Calculated properties

Within CHGNet 0.3.0+D3(BJ) (machine-learned potential), ordered NbOI0.5Br1.5 (space group P1) (under uniaxial strain of +2% in the [010] direction) is found to have a mean atomic volume of 23.7 Å^3/atom.

Within r2SCAN meta-GGA, HgAlGaSe2 (space group C2/m) is found to have a ΔE_f of -0.60 eV/atom.

Within GW (G0W0 from r²SCAN), Ag2POF5 (space group Imm2) (on the lattice of Ag2AsOF5) is found to have a calculated lowest direct bandgap of 5.329 eV.

CaAuInGa (space group C2/m) (under an applied pressure of 3 GPa) was studied in PET-OMat-S (machine-learned potential), where its minimum optical phonon frequency ω_min at the Γ point (imaginary modes negative) equals 61.21 1/cm.